DFT results

* CaAuBi in No. 186, (0001) plane strained biaxially by -1.5%: optB86b-vdW near-Fermi-level density of states (DOS, window half-width ≈ 0.2 eV) 0.196 states/eV per atom, energy difference ΔE with respect to the unstrained lattice 5.425 meV atom⁻¹, avg. in-plane stress (+ = tension) -2.274 GPa
* Sc₅In₄Ge in No. 123, (110) plane strained biaxially by -3%: r²SCAN near-Fermi-level density of states (DOS, window half-width ≈ 0.2 eV) 0.923 states/eV per atom, energy difference ΔE with respect to the unstrained lattice 19.32 meV atom⁻¹, avg. in-plane stress (+ = tension) -5.033 GPa
* ZnGeTe₂ in No. 123: DFT-LDA near-Fermi-level density of states (DOS, window half-width ≈ 0.2 eV) 0.333 states/eV per atom, average band velocity magnitude at E_F 4.766 10⁵ m/s
* La₄SeS₄ in No. 12: GGA-PBEsol near-Fermi-level density of states (DOS, window half-width ≈ 0.2 eV) 0.468 states/eV per atom